With HSE06-D3(BJ) on r²SCAN+rVV10 geometries, we obtain for one Cl atom on free-standing monolayer 1H-WS2 with one S vacancy in the upper face (where it lands from above) a net spin moment of 1 μ_B and a calculated occupied–unoccupied gap at the Brillouin-zone centre (80-atom periodic sheet) of 1.10 eV.
With HSE06, we obtain for Mg substitutional at the S site of freestanding single-layer 2H-WS2 (remark: such sites, shapes and spins missed their lab check) a net spin polarization N_↑ − N_↓ in the +2 charge state of 0.0 μ_B, a shortest Mg–S interatomic distance at charge +2 of 2.57 Å, a Bader charge on Mg (q = +2) of 1.59 e, a net spin polarization N_↑ − N_↓ in the +1 charge state of 1 μ_B, a shortest Mg–S interatomic distance at charge +1 of 2.67 Å and a Bader charge on Mg (q = +1) of 1.56 e.
Calculations on Ga-vacancy defect near the interface of a pseudomorphically strained Al0.25Ga0.75N epilayer on GaN(0001) (1.6 Å into Al0.25Ga0.75N from interface 1, Ga-face (0001) GaN against Al0.25Ga0.75N, site bonded to 4 N) with HSE06 (remark: one site in one model; the defect moves or rebonds away from this site) yield a net magnetic moment (spin only) in charge state +4 of 1 μ_B, a R_min(N-N) across the vacancy (charge +4) of 1.26 Å and a largest atomic Hirshfeld spin population, on N, charge state +4 of 0.75 μ_B.
With HSE06, we obtain for a Si vacancy with added 3 H near the interface of nitrided SiO2 on 4H-SiC(11-20) (2.2 Å into the 4H-SiC from interface 1) (remark: one site in one model) a net magnetic moment (spin only) in charge state +1 of 0.00 μ_B.
Calculations on silver interstitial close to the amorphous HfO2/amorphous InGaZn4O7 interface (located 3.7 Å inside the amorphous InGaZn4O7 layer from interface 2, coordinated by 4 O at charge +5 and by 3 O + 3 Zn at charge +1) with HSE06 (remark: one site in one model; the defect moves or rebonds away from this site; its depth differs with its charge) yield a net magnetic moment (spin only) in charge state +4 of 1 μ_B, a distance from the Ag atom to its nearest bonded neighbor, O, in the +4 charge state of 2.116 Å, an IAO-based partial atomic charge on Ag at total charge +4 of 1.04 e and a largest atomic Hirshfeld spin population, on Ag, charge state +4 of 0.44 μ_B.
Calculations on a missing oxygen atom with 2 added hydrogen atoms near the GaN(0001)/Al2O3 interface (0.8 Å into amorphous Al2O3 from interface 1 (Ga face, (0001), of GaN)) with HSE06 (remark: one site in one model) yield a net magnetic moment (spin only) in charge state +1 of 1 μ_B and a largest atomic Hirshfeld spin population, on H, charge state +1 of 0.23 μ_B.
With HSE06, we obtain for a Si vacancy near the SiO2/Si0.75Ge0.25(001) interface (Si0.75Ge0.25 strained to Si) (in the Si0.75Ge0.25, 3.5 Å away from interface 1, site bonded to 1 germanium and 3 silicon atoms) (remark: one site in one model) a net magnetic moment (spin only) in charge state -2 of 0.00 μ_B and a R_min(Si-Si) across the vacancy (charge -2) of 2.63 Å.
Calculations on Al_Si near the SiO2/Al0.25Ga0.75N polar-face interfaces (interface 2, Al0.25Ga0.75N (000-1) (N face)/amorphous SiO2, d = 1.9 Å into the SiO2, site bonded to 1 N + 3 O atoms) with HSE06 (remark: one site in one model) yield a net magnetic moment (spin only) in charge state -1 of 0.00 μ_B, a distance from the Al atom to its nearest bonded neighbor, O, in the -1 charge state of 1.715 Å and an IAO-based partial atomic charge on Al at total charge -1 of 1.28 e.
Calculations on near-interface O interstitial in the m-ZrO2(001)/a-SiO2 stack (2.4 Å into the monoclinic ZrO2 from interface 1, bonded to 1 O at charge +2, bonded to 1 Si + 1 Zr at charge -2) with HSE06 (remark: one site in one model; the defect moves or rebonds away from this site; its depth differs with its charge) yield a net magnetic moment (spin only) in charge state +2 of 2 μ_B, a shortest bond length of the O atom, to O, charge state +2 of 1.191 Å, an IAO-based partial atomic charge on O at total charge +2 of 0.02 e and a largest atomic Hirshfeld spin population, on O, charge state +2 of 0.99 μ_B.
With HSE06, we obtain for an O vacancy with added 2 H near the interface of SiO2 on Si(001) (model 2) (within non-crystalline SiO2, 1.4 Å from interface no. 1) (remark: one site in one model; the passivant doesn't stay bonded at the defect) a net magnetic moment (spin only) in charge state +1 of 1 μ_B and a largest atomic Hirshfeld spin population, on Si, charge state +1 of 0.52 μ_B.
With HSE06, we obtain for a regular Si atom (as a self-trapping site) near the interface of La-doped HfO2/SiO2 on Si(001) (0.3 Å into the amorphous HfO2 from interface 3, the second interface of SiO2 with HfO2, at a site bonded to 5 O) (remark: one site in one model) a net magnetic moment (spin only) in charge state 0 of 0.00 μ_B.
With HSE06, we obtain for a near-interfacial O vacancy in the Al2O3/GaAs(001) heterostructure (As-terminated substrate) (5.9 Å into amorphous Al2O3 from interface 1, the upper As-terminated GaAs(001) face against Al2O3, site bonded to 3 Al) (remark: one site in one model) a net magnetic moment (spin only) in charge state 0 of 0.00 μ_B and a R_min(Al-Al) across the vacancy (charge 0) of 2.77 Å.